DFT results

Within r2SCAN, an O atom (bonded to 2 In and 1 Ga; to 3 In without the defect; 2.16 Å from the defect) at an O vacancy (charge +2; the missing O was bonded to 1 In, 1 Ga and 1 Zn; nearest metals Ga at 1.8 Å, Zn at 1.8 Å, In at 2.2 Å, Zn at 2.8 Å and Zn at 3.3 Å) in low-density non-crystalline InGaZnO4 (mass density 5.53 g/cm³) (remark: not checked against measurements; a learned potential made the glass; without the cell's charged background, about 0.2 eV higher per unit of positive charge; with the core hole its sign may differ) is found to have a ΔEB(O 1s, initial state) with respect to the pristine-film O average of -0.28 eV and a ΔEB(O 1s, initial state) with respect to the same site in the defect-free cell of 0.22 eV.